Calculated properties

Crystal & Method & Bulk modulus [GPa] \\
\hline
chalcopyrite-type FeAgS2 & r²SCAN & 66 \\